Computed values

| crystal | case | theory | remark | electric quadrupole interaction constant C_Q(⁶⁷Zn) [MHz] | ηQ |
|---|---|---|---|---|---|
| a-InGaZnO4 | Zn atom (bonded to 4 O; 3.96 Å from the defect) at an O vacancy (charge +2; the missing O was bonded to 1 In and 2 Zn; nearest metals In at 2.2 Å, Zn at 2.4 Å, Zn at 2.5 Å, Ga at 2.7 Å and Ga at 2.8 Å) | r²SCAN | such values missed their lab check; a learned potential made the glass | 20.3 | 0.79 |